Compound & Space group & Method & Result \\
\hline
B4Pr & P4/mbm & r2SCAN & interband ε2 (0.5 eV) 56; interband ε2 (0.75 eV) 49; interband ε2 (1 eV) 31; interband ε2 (1.25 eV) 16; interband ε2 (1.5 eV) 9.8; interband ε2 (2 eV) 7.8 \\
FeNiRh & I4mm & r2SCAN & interband ε2 (0.5 eV) 34; interband ε2 (0.75 eV) 32; interband ε2 (1 eV) 42; interband ε2 (1.25 eV) 39; interband ε2 (1.5 eV) 39; interband ε2 (2 eV) 27 \\
CoErGa & Pnma & r2SCAN & interband ε2 (0.5 eV) 55; interband ε2 (0.75 eV) 47; interband ε2 (1 eV) 32; interband ε2 (1.25 eV) 27; interband ε2 (1.5 eV) 22; interband ε2 (2 eV) 18 \\
MgIn2Bi2 & Cm & r2SCAN+rVV10 & interband ε2 (0.5 eV) 45; interband ε2 (0.75 eV) 37; interband ε2 (1 eV) 36; interband ε2 (1.25 eV) 46; interband ε2 (1.5 eV) 39; interband ε2 (2 eV) 34 \\
AgCaLaSi3 & Fmmm & r2SCAN & interband ε2 (0.5 eV) 23; interband ε2 (0.75 eV) 22; interband ε2 (1 eV) 16; interband ε2 (1.25 eV) 13; interband ε2 (1.5 eV) 14; interband ε2 (2 eV) 12 \\
CoRhTe6 & R-3 & r2SCAN & interband ε2 (3 eV) 18; interband ε2 (5 eV) 3.5 \\
AgSe2 & C2/m & r2SCAN+rVV10 & interband ε2 (0.5 eV) 15; interband ε2 (0.75 eV) 15; interband ε2 (1 eV) 18; interband ε2 (1.25 eV) 15; interband ε2 (1.5 eV) 13; interband ε2 (2 eV) 10 \\
Ag3Ga2La & Cmmm & r2SCAN & interband ε2 (0.5 eV) 45; interband ε2 (0.75 eV) 35; interband ε2 (1 eV) 24; interband ε2 (1.25 eV) 23; interband ε2 (1.5 eV) 24; interband ε2 (2 eV) 17 \\
InRh2Sc & Fm-3m & r2SCAN & interband ε2 (3 eV) 11; interband ε2 (5 eV) 11 \\
Bi4Ir & I4_1/a & r2SCAN+rVV10 & interband ε2 (0.5 eV) 81; interband ε2 (0.75 eV) 63; interband ε2 (1 eV) 55; interband ε2 (1.25 eV) 39; interband ε2 (1.5 eV) 29; interband ε2 (2 eV) 21 \\
GaIn2 & I4/mcm & r2SCAN & interband ε2 (0.5 eV) 155; interband ε2 (0.75 eV) 118; interband ε2 (1 eV) 74; interband ε2 (1.25 eV) 54; interband ε2 (1.5 eV) 39; interband ε2 (2 eV) 18 \\
AgRhSn4 & I4/mcm & r2SCAN & interband ε2 (3 eV) 20; interband ε2 (5 eV) 7.5 \\
InSn4 & Immm & r2SCAN & interband ε2 (0.5 eV) 117; interband ε2 (0.75 eV) 50; interband ε2 (1 eV) 36; interband ε2 (1.25 eV) 32; interband ε2 (1.5 eV) 34; interband ε2 (2 eV) 29 \\
Al4IrLaPd2 & R-3m & r2SCAN & interband ε2 (0.5 eV) 36; interband ε2 (0.75 eV) 45; interband ε2 (1 eV) 35; interband ε2 (1.25 eV) 22; interband ε2 (1.5 eV) 18; interband ε2 (2 eV) 13 \\
HfNbSn & P4/nmm & r2SCAN & interband ε2 (0.5 eV) 46; interband ε2 (0.75 eV) 37; interband ε2 (1 eV) 33; interband ε2 (1.25 eV) 31; interband ε2 (1.5 eV) 24; interband ε2 (2 eV) 18 \\
Ca2Pd3Al5 & Ibam & r2SCAN & interband ε2 (0.5 eV) 74; interband ε2 (0.75 eV) 51; interband ε2 (1 eV) 41; interband ε2 (1.25 eV) 30; interband ε2 (1.5 eV) 25; interband ε2 (2 eV) 13 \\
Y3PdCd3Ge2 & P-62m & r2SCAN & interband ε2 (3 eV) 16; interband ε2 (5 eV) 7.1 \\
Sr3Ni4Zn2 & C2/m & r2SCAN & interband ε2 (3 eV) 8.2; interband ε2 (5 eV) 2.5 \\
AuGaMgSc & F-43m & r2SCAN & interband ε2 (0.5 eV) 23; interband ε2 (0.75 eV) 36; interband ε2 (1 eV) 36; interband ε2 (1.25 eV) 24; interband ε2 (1.5 eV) 16; interband ε2 (2 eV) 13 \\
La2Pt3Ga5 & Ibam & r2SCAN & interband ε2 (0.5 eV) 80; interband ε2 (0.75 eV) 55; interband ε2 (1 eV) 35; interband ε2 (1.25 eV) 29; interband ε2 (1.5 eV) 23; interband ε2 (2 eV) 13 \\
Ir9RhW2 & P4/mmm & r2SCAN & interband ε2 (3 eV) 28; interband ε2 (5 eV) 11 \\
Ag2Al7LaY2 & R-3m & r2SCAN & interband ε2 (3 eV) 16; interband ε2 (5 eV) 7.0 \\
AgRh2Sc3 & P4/mmm & r2SCAN & interband ε2 (3 eV) 7.4; interband ε2 (5 eV) 9.9 \\
Ca6PdZn5 & Cmmm & r2SCAN & interband ε2 (0.5 eV) 42; interband ε2 (0.75 eV) 15; interband ε2 (1 eV) 7.9; interband ε2 (1.25 eV) 5.5; interband ε2 (1.5 eV) 4.3; interband ε2 (2 eV) 4.7 \\
AuNiSe2 & R-3m & r2SCAN & interband ε2 (0.5 eV) 11; interband ε2 (0.75 eV) 9.8; interband ε2 (1 eV) 15; interband ε2 (1.25 eV) 22; interband ε2 (1.5 eV) 12; interband ε2 (2 eV) 10 \\
Ca3GeIn3Pd2 & P-62m & r2SCAN & interband ε2 (0.5 eV) 71; interband ε2 (0.75 eV) 52; interband ε2 (1 eV) 28; interband ε2 (1.25 eV) 25; interband ε2 (1.5 eV) 24; interband ε2 (2 eV) 20 \\
Ga3GeLa2Pt4 & P-4m2 & r2SCAN & interband ε2 (0.5 eV) 72; interband ε2 (0.75 eV) 60; interband ε2 (1 eV) 41; interband ε2 (1.25 eV) 31; interband ε2 (1.5 eV) 20; interband ε2 (2 eV) 12 \\
Ni3RuTi8 & P4/mmm & r2SCAN & interband ε2 (0.5 eV) 64; interband ε2 (0.75 eV) 52; interband ε2 (1 eV) 37; interband ε2 (1.25 eV) 36; interband ε2 (1.5 eV) 31; interband ε2 (2 eV) 25 \\
InLa2Pd4Sn & P-3m1 & r2SCAN & interband ε2 (0.5 eV) 87; interband ε2 (0.75 eV) 36; interband ε2 (1 eV) 23; interband ε2 (1.25 eV) 12; interband ε2 (1.5 eV) 11; interband ε2 (2 eV) 5.8 \\
MoPdZr2 & P4/mmm & r2SCAN & interband ε2 (3 eV) 19; interband ε2 (5 eV) 11 \\
Ba3Pd3Zn & Cmcm & r2SCAN & interband ε2 (3 eV) 8.7; interband ε2 (5 eV) 3.9 \\
Ti3PdAl4 & P4/mmm & r2SCAN & interband ε2 (3 eV) 12; interband ε2 (5 eV) 10 \\